Calculated properties

With r²SCAN + T-matrix and Boltzmann transport, we obtain for Sc on Si's site in 3C-SiC in F-43m (charge -1, no free-carrier scattering, 1e20 defects/cm³) (remark: this method missed its lab check on dopants that give free carriers; the defect's scattering is probably a little low; may not be converged in the phonon mesh) a phonon thermal conductivity at 300 K with defect-induced force-constant changes but no mass difference of 289 W/m-K.